Calculated properties

Q: What does RPBE//rev-vdW-DF2 give for CHC(O)CCO* → CHC(C)O* + CO* on Ir(100)?
A: The activation barrier from the adsorbed reactant is 0.41 eV.

Q: What does r2SCAN+rVV10//rev-vdW-DF2 give for the bond scission of adsorbed CH2CCH2 that gives CH2CCH* and H* on platinum (111) (remark: the same calculation in rev-vdW-DF2 missed its lab check)?
A: The activation barrier from the adsorbed reactant is 0.74 eV and the energy of the transition state relative to the gas-phase reactant is -2.12 eV.

Q: What does r2SCAN+rVV10//rev-vdW-DF2 give for the reaction Hf(cyclo[CCHCHCHCH])Cl* → HfCl* + cyclo[CCHCHCHCH]* on Hf/N-terminated HfN(100) (remark: the same calculation in rev-vdW-DF2 missed its lab check; the saddle is mainly another motion than the bond's breaking)?
A: The activation barrier from the adsorbed reactant is 2.32 eV.

Q: What does r2SCAN+rVV10//rev-vdW-DF2 give for the reaction NH3* → NH2* + H* on Ru(0001) precovered with 2.9 PF3 per nm² (1.02 nm² cell) (remark: the same calculation in rev-vdW-DF2 missed its lab check on clean surfaces' barriers)?
A: The activation barrier from the adsorbed reactant is 1.29 eV, the reverse activation barrier from the separately adsorbed products is 1.37 eV and the energy of the transition state less that on the clean surface, both relative to the gas is -0.11 eV.